monoclinic URbCsSe₃ (space group C2/c) by r²SCAN+rVV10 -> Cs 5p orbital occupancy per atom 6.0, cesium 5p band centre (filled states only, valence band top at zero) -8.50 eV, Rb 4p orbital occupancy per atom 6.0, rubidium 4p band centre (filled states only, valence band top at zero) -10.90 eV, U 6d orbital occupancy per atom 2.4, U 5f orbital occupancy per atom 2.8
LaRhAu2 (space group I4/mmm) by DFT-r2SCAN -> Au 5d orbital occupancy per atom 9.6, centroid of the occupied Au 5d PDOS (EF = 0) -4.40 eV
trigonal Ti₃InS₆ (space group P3̄m1) by r²SCAN+rVV10 -> In 5s orbital occupancy per atom 1.5, centroid of the occupied In 5s PDOS (EF = 0) -4.14 eV, In 5p orbital occupancy per atom 1.3, Ti 3d orbital occupancy per atom 2.7, S 3p orbital occupancy per atom 4.6, centroid of the occupied S 3p PDOS (EF = 0) -3.52 eV
Li2NiMnTi2O8 (space group C2/m) by r²SCAN+U -> O 2p orbital occupancy per atom 5.0, oxygen 2p band centre (filled states only, valence band top at zero) -3.21 eV